{"formula": "CrSeBr", "sg": "I41md", "xc": "GGA-PBE", "D_calc [g/cm^3]": 4.86, "cohesive energy of the solid [eV/atom]": 3.35}
{"formula": "hexagonal Li5AlGe2", "sg": "No. 187", "xc": "GGA-PBE", "D_calc [g/cm^3]": 2.50, "decomposition energy ΔE_d (compound minus competing phases) [meV/atom]": 73, "cohesive energy of the solid [eV/atom]": 2.62, "density of states at the Fermi energy [per eV per atom]": 0.31}
{"formula": "monoclinic Ca2CrTaO6", "sg": "No. 14", "xc": "r²SCAN+U", "D_calc [g/cm^3]": 5.92, "decomposition energy ΔE_d (compound minus competing phases) [meV/atom]": -37}
{"formula": "hexagonal CeYCo6B4", "sg": "No. 191", "xc": "r²SCAN", "D_calc [g/cm^3]": 8.00, "decomposition energy ΔE_d (compound minus competing phases) [meV/atom]": 23, "cohesive energy of the solid [eV/atom]": 5.49, "density of states at the Fermi energy [per eV per atom]": 0.19}
{"formula": "orthorhombic CePtSi", "sg": "No. 62", "xc": "r²SCAN", "D_calc [g/cm^3]": 10.05, "decomposition energy ΔE_d (compound minus competing phases) [meV/atom]": 41, "cohesive energy of the solid [eV/atom]": 5.94, "density of states at the Fermi energy [per eV per atom]": 0.96}
{"formula": "Fe3IrO6", "sg": "Pc", "xc": "r²SCAN", "D_calc [g/cm^3]": 7.38, "decomposition energy ΔE_d (compound minus competing phases) [meV/atom]": 77, "cohesive energy of the solid [eV/atom]": 5.22}
{"formula": "tetragonal zinc tetrafluoroberyllate", "sg": "No. 82", "xc": "r²SCAN+rVV10", "D_calc [g/cm^3]": 2.94, "cohesive energy of the solid [eV/atom]": 4.47}
{"formula": "ThOS", "sg": "P4/nmm", "experiment": "density 8.78 g/cm³ (tetragonal)", "xc": "r²SCAN+rVV10", "D_calc [g/cm^3]": 8.76, "decomposition energy ΔE_d (compound minus competing phases) [meV/atom]": -120, "cohesive energy of the solid [eV/atom]": 7.50}
{"formula": "LuFe4P2", "sg": "P42/mnm", "xc": "r²SCAN", "D_calc [g/cm^3]": 8.10, "cohesive energy of the solid [eV/atom]": 4.88, "density of states at the Fermi energy [per eV per atom]": 0.542}
{"formula": "Ba2Nb3O9", "sg": "P4/mmm", "xc": "r²SCAN", "D_calc [g/cm^3]": 5.86, "decomposition energy ΔE_d (compound minus competing phases) [meV/atom]": 28, "cohesive energy of the solid [eV/atom]": 6.59, "density of states at the Fermi energy [per eV per atom]": 0.25}
{"formula": "spinel CuFeCr4S8", "xc": "r²SCAN", "D_calc [g/cm^3]": 3.99, "decomposition energy ΔE_d (compound minus competing phases) [meV/atom]": -31, "cohesive energy of the solid [eV/atom]": 4.24}
{"formula": "cubic Hf2OsSi", "sg": "No. 225", "xc": "r²SCAN", "D_calc [g/cm^3]": 13.76, "decomposition energy ΔE_d (compound minus competing phases) [meV/atom]": 554, "cohesive energy of the solid [eV/atom]": 6.66, "density of states at the Fermi energy [per eV per atom]": 1.02}
{"formula": "c-zirconium dioxide", "experiment": "density 5.9 g/cm³ (cubic, stabilised with CaO); ZrO2 (phase not stated): cohesive energy 7.573 eV per atom (heats of formation)", "xc": "r²SCAN", "D_calc [g/cm^3]": 6.21, "decomposition energy ΔE_d (compound minus competing phases) [meV/atom]": 56, "cohesive energy of the solid [eV/atom]": 7.48}
{"formula": "Nb2Se3S", "sg": "P3m1", "xc": "DFT-LDA", "D_calc [g/cm^3]": 6.23, "density of states at the Fermi energy [per eV per atom]": 1.00}
{"formula": "monoclinic Ca2MnTiO6", "sg": "No. 14", "xc": "r²SCAN+U", "D_calc [g/cm^3]": 4.32, "decomposition energy ΔE_d (compound minus competing phases) [meV/atom]": -7}
{"formula": "tetragonal CuFeI4", "sg": "No. 82", "xc": "r²SCAN+rVV10", "D_calc [g/cm^3]": 5.00, "cohesive energy of the solid [eV/atom]": 2.77}